formula & system & theory & remark & result \\
\hline
amorphous Al2O3 with 7.2 OH per nm² & reaction [CH3S]* + MoCl5 → Cl* + [CH3S]MoCl4 at a full inhibitor layer of methanethiol (bound by MeSH + OH* → CH3S* + H2O; 4.5 per nm²), less one molecule per cell,, 1.11 nm² cell & rev-vdW-DF2//r2SCAN+rVV10 & not checked against measurements; an unconfirmed saddle; one patch of a glass that a learned potential made; the slab has a lower form & E$_{TS}$ relative to the separated reactants -1.17 eV; transition-state energy relative to the adsorbed state 0.35 eV \\
a-SiO$_2$ with a surface OH coverage of 4.1 per nm² & reaction Mo(cht)(CO)3 → Mo(cht)(CO)2* + CO (Mo(cht)(CO)3 = tricarbonyl(cycloheptatriene)molybdenum) at a full inhibitor layer of butylphosphonic acid (bound by BuPO3H2 + OH* → PC4H10O3* + H2O; 3.4 per nm²), less one molecule per cell,, 1.45 nm² supercell & HSE06-D3(BJ)//r2SCAN+rVV10 & not checked against measurements; a spectator ligand has slipped on or left its metal; from a constrained structure, not a true saddle; one patch of a glass that a learned potential made; the slab has a lower form & E$_{TS}$ relative to the separated reactants 1.27 eV; transition-state energy relative to the adsorbed state 1.99 eV; shift of the transition-state energy by the inhibitor, inhibited less uninhibited surface, each at its best site 0.71 eV \\
amorphous Si$_3$N$_4$ with 4.3 NH$_2$ and 4.3 NH per 100 Å² of surface & reaction [CH3O3S]* + Ru(tmm)(CO)3 → [CH3O3S]Ru(tmm)(CO)2* + CO (Ru(tmm)(CO)3 = tricarbonyl(trimethylenemethane)ruthenium) at a full inhibitor layer of methanesulfonic acid (bound by MeSO3H + NH2* → CH3SO3* + NH3; 3.4 per nm²), 1.16 nm² supercell & ωB97M-V//r2SCAN+rVV10 & not checked against measurements; an unconfirmed saddle; its edge-sharing tetrahedra may be unusually reactive; one patch of a glass that a learned potential made; the slab has a lower form & E$_{TS}$ relative to the separated reactants 1.11 eV; transition-state energy relative to the adsorbed state 1.85 eV \\
bare W(110) & reaction C5HF6O2* + H2 → Hhfac + H* at a full inhibitor layer of hexafluoroacetylacetone (enol) (bound by Hhfac → C5HO2F6* + ½ H2; 2.0 per nm²), 1.48 nm² cell & rev-vdW-DF2//r2SCAN+rVV10 & r2SCAN+rVV10 missed its lab check on layers' densities and losses & E$_{TS}$ relative to the separated reactants 0.77 eV; maximum barrier from a local minimum on the reaction path 2.05 eV; reaction energy before product desorption, relative to the separated reactants 0.32 eV; reaction energy from the separated reactants to the separated products 3.14 eV; ΔE$_{des}$ (gaseous product) 2.83 eV \\
a-HfO$_2$ with a surface OH coverage of 6.7 per nm² & reaction O-H* + Ru(tmm)(CO)3 → O-Ru(CO)3(tmm·H)* (Ru(tmm)(CO)3 = tricarbonyl(trimethylenemethane)ruthenium) at a full inhibitor layer of bis(dimethylamino)dimethylsilane (bound by SiMe2(NMe2)2 + H* → SiC4H12N* + C2H7N; 1.7 per nm²), 1.19 nm² supercell & rev-vdW-DF2//r2SCAN+rVV10 & not checked against measurements; one patch of a glass that a learned potential made & E$_{TS}$ relative to the separated reactants 1.78 eV; transition-state energy relative to the adsorbed state 2.17 eV; shift of the transition-state energy by the inhibitor, inhibited less uninhibited surface, each at its best site 1.25 eV; reaction energy before product desorption, relative to the separated reactants 1.31 eV \\
amorphous Ta2O5 with 4.7 OH per nm² & reaction [C2H3O2]H* + Hf(NMe2)4 → [C2H3O2]Hf(NMe2)3* + HNMe2 (Hf(NMe2)4 = tetrakis(dimethylamido)hafnium) at a full inhibitor layer of acetic acid (bound by AcOH + OH* → C2H3O2* + H2O; 3.9 per nm²), less one molecule per cell,, 1.27 nm² cell & HSE06-D3(BJ)//r2SCAN+rVV10 & not checked against measurements; one patch of a glass that a learned potential made; the slab has a lower form & E$_{TS}$ relative to the separated reactants -1.25 eV; transition-state energy relative to the adsorbed state 0.27 eV; reaction energy before product desorption, relative to the separated reactants -2.90 eV; reaction energy from the separated reactants to the separated products -2.22 eV \\
hydroxylated monoclinic ZrO$_2$ ($\bar{1}$11) surface with a bridging OH density of 4.5 nm⁻² & reaction O-H* + Ru(tmm)(CO)3 → O-Ru(CO)3(tmm·H)* (Ru(tmm)(CO)3 = tricarbonyl(trimethylenemethane)ruthenium) at a full inhibitor layer of acetylacetone (enol) (bound by Hacac + OH* → C5H7O2* + H2O; 3.0 per nm²), less one molecule per cell,, 1.33 nm² supercell & HSE06-D3(BJ)//r2SCAN+rVV10 & not checked against measurements; the reference layer relaxed to a lower form & E$_{TS}$ relative to the separated reactants 1.06 eV; transition-state energy relative to the adsorbed state 1.73 eV; shift of the transition-state energy by the inhibitor, inhibited less uninhibited surface, each at its best site 0.88 eV; reaction energy before product desorption, relative to the separated reactants 0.29 eV \\
bare Ru(0001) slab & reaction Ru(tmm)(CO)3 → Ru(tmm)(CO)2* + CO* (Ru(tmm)(CO)3 = tricarbonyl(trimethylenemethane)ruthenium) at a full inhibitor layer of thiophene (bound by thiophene → C4H4S*; 2.5 per nm²), 1.57 nm² supercell & rev-vdW-DF2//r2SCAN+rVV10 & not checked against measurements; an unconfirmed saddle & E$_{TS}$ relative to the separated reactants 0.02 eV; transition-state energy relative to the adsorbed state 0.72 eV; shift of the transition-state energy by the inhibitor, inhibited less uninhibited surface, each at its best site 3.35 eV \\